First-principles data

vacuum-separated HfO2 (001) slab containing 12 cation planes and constructed from the non-centrosymmetric orthorhombic structure (space group Pca2_1), polar axis c, with 1 × (OH⁻ added on the positive face and H⁺ added on the negative face) per 26 Å² cell | r2SCAN+rVV10 (remark: not checked against measurements) | average metal–oxygen bond distance for O bonded to 2 cations at the positively poled surface: 1.99 angstrom | mean Bader charge of 2-coordinate oxygen at the positively polarised face: -1.28 e | average metal–oxygen bond distance for O bonded to 4 cations at the positively poled surface: 2.20 angstrom | mean Bader charge of 4-coordinate oxygen at the positively polarised face: -1.36 e | mean length of the bonds from OH to its 2 coordinating metal ions at the positive polar termination: 2.23 angstrom | average Bader charge of OH coordinated to 2 cations on the positively polarized surface: -0.70 e
slab model of the monoclinic Hf0.5Zr0.5O2 (110) surface (P21/c, free-standing, 6 cation layers), Hf and Zr in alternate planes, bare | r2SCAN+rVV10 (remark: not checked against measurements) | mean surface M–(μ_2-O) bond distance: 1.98 angstrom | average Bader charge of surface O_2c: -1.25 e | mean surface M–(μ_3-O) bond distance: 2.11 angstrom | average Bader charge of surface O_3c: -1.31 e
vacuum-separated ZrO2 (101) slab containing 7 cation planes and constructed from the non-centrosymmetric orthorhombic structure (space group Pca2_1), polar axis c, bare | r2SCAN+rVV10 (remark: not checked against measurements; it may have no barrier to the lower form; only metastable) | mean d(M–O_2c) at the P⁻ surface: 2.00 angstrom | average Bader charge of 2-fold cation-coordinated oxygen at the negatively polarized surface: -1.24 e | mean d(M–O_3c) at the P⁻ surface: 2.14 angstrom | average Bader charge of 3-fold cation-coordinated oxygen at the negatively polarized surface: -1.31 e
freestanding rutile-type TiO2 (P42/mnm) nanosheet with (101) faces and a thickness of 5 cation layers, bare | r2SCAN+rVV10 (remark: not checked against measurements) | mean surface M–(μ_2-O) bond distance: 1.84 angstrom | average Bader charge of surface O_2c: -1.10 e | mean surface M–(μ_3-O) bond distance: 2.01 angstrom | average Bader charge of surface O_3c: -1.22 e